First-principles data

1. InGaAs (43.75% In)/InAlAs (43.75% In) interface on In₀.₃₇₅Al₀.₆₂₅As(001): HSE06 + spin-orbit coupling electron barrier from the first layer into the second 0.580 eV, hole barrier from the first layer into the second 0.304 eV, computed first layer's gap 0.719 eV, computed second layer's gap 1.60 eV
2. monolayer InSe on Sn(100): r²SCAN+rVV10 unrelaxed work of separation 0.316 J/m², spacing 3.40 Å, work function of the contact 4.19 eV, change of vacuum level on adding the sheet 0.150 eV
3. Th₂Al (space group I4/mcm): r2SCAN bulk modulus 69 GPa
4. rhombohedral Ni₃S₂ (101̄1) deposited on tetragonal BaWO₄ (001): r²SCAN+rVV10 (remark: this method failed a lab check: work of separation) work of separation 0.792 J/m²
5. P63/mmc WSe2(0001) on Fm-3m Li2O(111): r²SCAN+rVV10 work of separation 0.361 J/m², shortest distance across 3.11 Å, interface dipole 0.534 eV
6. fcc Au (111)/trigonal BaMg₂Bi₂ (0001) Schottky contact: r²SCAN+rVV10 with HSE06 band edges (remark: this method failed a lab check: a barrier's change between two metals on one substrate) electron barrier 0.652 eV
7. B2 TiTc (100) deposited on fcc Cu (111), coincidence cell 3: r²SCAN+rVV10 work of separation 3.78 J/m², shortest distance across 2.54 Å, contact potential -0.609 eV
8. RhSi/BP (001) stack: r²SCAN with HSE06 band edges (remark: this method failed a lab check: a barrier's change between two contacts on one III–V crystal; this method failed a lab check: a barrier's change between two nitrides or other such compounds on Si or Ge) electron barrier 1.31 eV, hole barrier 0.633 eV
9. Fm-3m CaTe(100) on Pmn21 Te2SO7(010): r²SCAN+rVV10 with HSE06 band edges valence offset (film less substrate) 4.55 eV, conduction offset (film less substrate) 1.75 eV
10. orthorhombic BiInO₃ (110) grown on zinc-blende ZnTe (100), coincidence cell 2: r²SCAN+rVV10 with HSE06 band edges valence offset (film less substrate) -2.21 eV, conduction offset (film less substrate) -0.404 eV
11. Ni₃Si/Ge (111) stack: r²SCAN with HSE06 band edges electron barrier 0.644 eV, hole barrier 0.00876 eV
12. Mo₀.₂₅W₀.₇₅Te₂/PtSe₂ heterobilayer: r²SCAN+rVV10 binding energy 16.2 meV/Å², spacing 3.67 Å, interface dipole -0.198 eV
13. arsenene/BiI₃ heterobilayer: HSE06 with r²SCAN's spin-orbit shift computed lower sheet's gap 2.16 eV, computed upper sheet's gap 2.12 eV
14. fcc Cu (100) deposited on β-CdUO₄ (010): r²SCAN+rVV10 shortest distance across 2.01 Å, interface dipole -0.308 eV
15. hexagonal TaB₂ (0001) deposited on half-Heusler VFeSb (110): r²SCAN+rVV10 shortest distance across 2.45 Å, interface dipole 0.902 eV
16. cubic RbI (100) deposited on orthorhombic Ba₂ZnSb₂ (010): r²SCAN+rVV10 work of separation 0.474 J/m², shortest distance across 3.56 Å, interface dipole -0.434 eV